Computed values

Within r2SCAN, AgBSe2 (I-42d) is found to have an electron effective mass m* of 0.22 m_e.

Within optB86b-vdW, RbLiZnTeS (C2221, no. 20) (remark: doubtful: it includes the strain energy of another functional's geometry) is found to have an enthalpy of mixing ΔH_mix from the I-4m2 end members RbLiZnTe2 and RbLiZnS2 of 28.00 meV atom⁻¹.

The neutral Zr vacancy (V_Zr) in ZrRuIrAl (F-43m, no. 216) (vs. pure elements, 32 atoms/cell) was studied in SevenNet-l3i5 (machine-learned potential), where its ΔEf equals 3.16 eV.

Within r2SCAN+rVV10+SOC, neutral antisite Mg on the Sc sublattice (Mg_Sc) in MgSc2Hf (P4/mmm, no. 123) (vs. pure elements, 48 atoms/cell) (remark: doubtful: it includes the strain energy of another functional's geometry) is found to have a ΔEf of 0.15 eV.

Within HISS, a (11-20)-oriented surface of Cu6InSn (P-6m2, no. 187) (10.9 Å slab) (remark: doubtful) is found to have an electron work function of 4.17 eV.

Within SevenNet-0 (machine-learned potential), Re substituting for Ga in hexagonal YGaO3 (P63cm) (1 in 6) (remark: doubtful) is found to have an energy of substitution of 3.64 eV.

The neutral Al vacancy (V_Al) in In2Al2NAs3 (Amm2, no. 38) (32 atoms per supercell) was studied in r2SCAN+D3(BJ), where its electronic DOS in a window of about ±0.4 eV centered on the Fermi energy equals 0.268 states/eV per atom.

Within sX-LDA, Ga3Al2P4Sb (Imm2, no. 44) is found to have a computed minimum direct energy gap of 1.160 eV.

Within r2SCAN, Ca2MgZnBi4 (C2) is found to have a lattice constant a of 6.362 Å, a unit cell dimension b of 6.362 Å and a c lattice constant of 11.82 Å.

Within r2SCAN+D3(BJ), ZrPtSe4 (C2/m, no. 12) is found to have an average volume per atom of 24.1 Å3/atom.

The neutral Cu vacancy (V_Cu) (next to 4 Au and 8 Cu) in AuCu4 (Immm, no. 71) (35-atom simulation cell, Cu-rich chemical potentials) was studied in PET-OMAD-S (machine-learned potential), where its ΔEf equals 0.88 eV.

Within PBEsol, a neutral Ti vacancy (site 2 of 2) in Ti3NbPt12 (P4/mmm) (32-atom cell) is found to have an electronic DOS in a window of about ±0.4 eV centered on the Fermi energy of 0.533 states/eV per atom.

The neutral Sn vacancy (V_Sn) in ZrCu2Sn (P63/mmc, no. 194) (vs. pure elements, 32 atoms/cell) was studied in HSE06 (remark: doubtful: it includes the strain energy of another functional's geometry), where its ΔEf equals 2.50 eV.

YNi3AlB (P6/mmm, no. 191) was studied in r2SCAN+rVV10, where its electronic DOS in a window of about ±0.4 eV centered on the Fermi energy equals 0.539 states/eV per atom.

The (001) surface of ScPdSi (Pnma) (3.7 Å film) was studied in r2SCAN, where its ⟨dNN⟩ equals 2.483 Å, its distance between the top and bottom atomic planes of the slab equals 2.323 Å and its minimum interatomic distance equals 2.385 Å.

Within PET-OMat-S (machine-learned potential), Hf5ZrN6 (P-6) is found to have a bulk elastic modulus of 219 GPa.

Within PBEsol+D3(BJ), the neutral As vacancy (V_As) (site 5 of 5) in Ga7P2As5 (Cm, no. 8) (vs. pure elements, 28 atoms/cell) (remark: doubtful: it includes the strain energy of another functional's geometry) is found to have a ΔEf of 3.47 eV.

Within PBEsol, the (001) surface of LaRhGe (C2/m) (20.7 Å film) is found to have an electronic DOS in a window of about ±0.2 eV centered on the Fermi energy of 0.490 states/eV per atom.

Within PBEsol, Rb6Na2Au4BiSb3 (Cm, no. 8) is found to have a directional harmonic mean hole mass ⟨1/mh*⟩⁻¹ of 1.225 m_e and an enthalpy of mixing ΔH_mix from the Pm end members Rb3NaAu2Sb2 and Rb3NaAu2Bi2 of 1.650 meV atom⁻¹.

NbW2Mo3 (Cmmm, no. 65) was studied in PET-MAD-S 1.6 (machine-learned potential), where its average volume per atom equals 16.1 Å3/atom.

Within r2SCAN+rVV10, the (100) surface of Co2PtNi3Al6 (P2/m) (6.1 Å film) is found to have a computed band gap Eg of 0.00 eV.

A neutral Ge vacancy (site 3 of 3) in La2Pt3InGe4 (P-4m2) (30-atom cell, from the pure elements) was studied in PBEsol, where its ΔEf equals 1.26 eV.

HfZrTi2O8 (I-4, no. 82) was studied in PBEsol, where its low-frequency dielectric constant equals 32.3.

A neutral Te-on-Se antisite in a sheet of Pt3TeS4Se (36-atom cell, from the pure elements) was studied in HSE06, where its ΔEf equals 0.26 eV.